{"formula": "diamond cubic Si", "sg": "Fd-3m", "case": "Sn on Si's site next to a vacancy of Si, charge -1, spin 1/2, about C2h symmetry, nucleus: Sn with 6 Si at 2.81 to 2.84 Å, part of the defect, 2.84 Å from the atom with the most spin", "xc": "HSE06", "remark": "sensitive to the k-mesh; rough, as it's sensitive to the k-mesh; the isotropic part lacks core polarization", "A(¹¹⁹Sn) principal value (smallest in magnitude) [MHz]": 360, "intermediate-magnitude principal value of the ¹¹⁹Sn hyperfine tensor [MHz]": 449, "principal ¹¹⁹Sn hyperfine coupling constant of largest magnitude [MHz]": 475}
{"formula": "atomic Al adsorbed on Al/Ir-terminated IrAl(110)", "xc": "rev-vdW-DF2", "shortest interfacial Al–Ir bond, adsorbate Al to surface Ir [angstrom]": 2.41, "shortest bond between an Al atom of the adsorbate and an Al atom of the surface [angstrom]": 2.87}
{"formula": "tetragonal Ru2Al3", "sg": "I4/mmm, No. 139", "xc": "RPBE + Boltzmann transport", "remark": "the same calculation in r2SCAN missed its lab check", "a-axis phonon-limited resistivity at 673 K [uOhm cm]": 18.2, "phonon-limited electrical resistivity along c at 673 K [uOhm cm]": 62.7, "ρph,avg at 673 K (average over directions) [uOhm cm]": 23.8}
{"formula": "NF3 on the bare (110) surface of rutile TiO2", "case": "coverage 0.87 per nm², intact", "xc": "r2SCAN+rVV10", "remark": "not checked against measurements; depends on the slab's thickness", "electronic adsorption energy ΔE_ads, exothermic negative [eV]": -0.50}
{"formula": "Cu_3 cluster on a 1T-PtSe2 monolayer", "case": "lowest flat-lying form", "xc": "r2SCAN+rVV10", "shortest Cu-Cu internuclear distance in the cluster [angstrom]": 2.31, "min. distance to a surface selenium atom [angstrom]": 2.37, "Bader net charge on the supported cluster (positive = electron-deficient) [e]": 0.62, "Hirshfeld-partitioned net spin moment on the supported cluster [μ_B]": 0.0, "energy to detach the cluster from the support with its shape held frozen (positive if bound) [eV]": 3.23}
{"formula": "the gas-phase dissociation AsH2(OH) → AsH2 + OH", "xc": "B2GP-PLYP-D3(BJ)//ωB97X-D3(BJ)", "remark": "not checked against measurements", "bond dissociation energy at 0 K [eV]": 3.23}
{"formula": "a-Al2O3-coated a-In3GaZn2O8", "case": "O atom (bonded to 3 Al at 1.79 to 1.82 Å; 2.4 Å from the defect's centre; 5.0 Å into the amorphous Al2O3 from the interface) at an O vacancy (charge +2; 4.2 Å into the amorphous Al2O3 from the interface) in a stack", "xc": "PBEsol ΔSCF on HSE06 geometries", "remark": "atoms' shifts narrowly missed their lab check; one small model of the interface; includes a wider rearrangement of the stack", "XPS binding-energy shift of O 1s from the same atom's defect-free value [eV]": 0.78, "initial-state term of ΔEB(O 1s) relative to the same atom in the defect-free model [eV]": 0.98, "core-hole screening contribution to the O 1s shift with respect to the same atom in the absence of the defect [eV]": -0.20}
{"formula": "aqueous conversion of [La(HO2)3(H2O)3] (roughly tricapped trigonal prismatic, singlet, ligand bound by 3 O and 3 OH, protonated at coordinated O ×3) to [La(HO2)3(H2O)2] (square antiprismatic, singlet, ligand bound by 3 O and 3 OH, protonated at coordinated O ×3)", "case": "balanced by liquid water; ligand, in any protonation state: peroxide", "xc": "r2SCAN-D4/SMD//B3LYP-D4 with no outer waters", "remark": "not checked against measurements", "standard Gibbs energy difference (products − reactants) at 25 °C [kJ mol⁻¹]": 2.7}
{"formula": "amorphous MoO3 with 4.1 OH per nm² (a model of molybdenum's native oxide)", "case": "HfCl4 adsorbed on a full inhibitor layer of butanethiol (bound by BuSH + OH* → C4H9S* + H2O; 4.1 per nm²), 1.46 nm² cell", "xc": "transition-state theory on r2SCAN+rVV10", "remark": "not checked against measurements; one patch of a glass that a learned potential made; with estimated vibrations", "kB T² d ln k_des/dT for molecular desorption at 250 °C [eV]": 0.55, "log₁₀ of the Arrhenius prefactor for desorption of the intact molecule, in s⁻¹, at 250 °C": 17.8, "150 °C rate constant for desorption as the intact molecule, as log10(k/s⁻¹)": 11.2, "250 °C rate constant for desorption as the intact molecule, as log10(k/s⁻¹)": 12.5}
{"formula": "Br–Cs pair (neutral atoms, isolated)", "case": "lowest electronic state found, head-on collision, by centre-of-mass energy", "xc": "scalar-relativistic r2SCAN", "remark": "not checked against measurements", "minimum approach distance at an energy of 1000 eV [angstrom]": 0.690, "minimum approach distance at an energy of 3000 eV [angstrom]": 0.484}
{"formula": "a-InGaZnO (In:Ga:Zn = 5:1:6)", "case": "O atom (neighbours Zn at 2.07 Å (which has 5 O), In at 2.12 Å (5 O), Zn at 2.13 Å (4 O), In at 2.19 Å (5 O); 2.44 Å from the defect) at an O vacancy holding one H (charge +1; as H on metal; the missing O was bonded to 1 In and 3 Zn; nearest metals Zn at 1.8 Å, In at 2.1 Å, Zn at 2.4 Å, Zn at 2.4 Å and In at 3.6 Å)", "xc": "r²SCAN", "remark": "such values missed their lab check; a learned potential made the glass", "¹⁷O quadrupole coupling constant (C_Q) [MHz]": -2.98, "electric field gradient asymmetry parameter": 0.44}
{"formula": "Sc–Ni pair (neutral atoms, isolated)", "case": "lowest electronic state found, relative to the separate atoms", "xc": "scalar-relativistic ωB97M-V", "remark": "not checked against measurements", "potential energy of interaction with the atoms 1.1 Å apart [eV]": 35.89, "potential energy of interaction with the atoms 1.2 Å apart [eV]": 20.56, "potential energy of interaction with the atoms 1.3 Å apart [eV]": 11.31, "potential energy of interaction with the atoms 1.4 Å apart [eV]": 5.821, "potential energy of interaction with the atoms 1.5 Å apart [eV]": 2.654, "potential energy of interaction with the atoms 1.6 Å apart [eV]": 0.854}